| compound | system | theory | remark | result |
|---|---|---|---|---|
| non-crystalline SiO₂ with 1 mol of OH per 6 mol of Si (simulation cell Si₃₆O₇₅H₆) | one CO2 molecule, diffusion bottleneck in a single cell, Si10O10 ring, centred 1.91 Å from the closest atom of the pristine glass, closest contact O···H at 2.18 Å | r2SCAN+rVV10 | not checked against measurements; the glass is a bond-switching model | ETS − E_gas for permeation (TS: highest point of the easiest path through the glass, gas: free-gas reference state) 0.88 eV; Ea for diffusion (highest transition state on the easiest route through the glass vs. the most stable site) 1.28 eV; change in the permeation barrier due to zero-point motion 0.05 eV |
| amorphous HfO₂ surface with an OH density of 6.7 nm⁻² | reaction [C4H4N]* + HfCl4 → Cl* + [C4H4N]HfCl3 at a full inhibitor layer of pyrrole (bound by pyrrole + OH* → C4H4N* + H2O; 3.3 per nm²), surface cell area 1.19 nm² | rev-vdW-DF2//r2SCAN+rVV10 | not checked against measurements; one patch of a glass that a learned potential made; other bonds change too | ΔE, separated reactants → separated products -0.03 eV |